When a free-standing (112) slab of tetragonal (P42/nmc) Hf₀.₅Zr₀.₅O₂ with 8 cation layers (Miller indices referred to a 3.6 × 3.6 × 5.2 Å cell, alternating Hf and Zr planes, 1 O each replaced by 2 Cl per surface per 37 Å² cell) is calculated with r2SCAN+rVV10 (remark: not checked against measurements; it may have no barrier to the lower form; only metastable), the cation layer 7–8 spacing change vs. bulk (layer 1 on the higher-E_vac side) is -10.1 %.